{"formula": "C_Si defect near the polar-face SiO2/4H-SiC interface", "case": "0.8 Å into the 4H-SiC from interface 1, the Si face, (0001), of 4H-SiC against SiO2, at a site bonded to 3 C + 1 O", "xc": "TASK", "remark": "one site in one model; a metastable level in HSE06; the same calculation in HSE06 missed its lab check", "defect level (0/-1) above E_V of 4H-SiC [eV]": 2.41}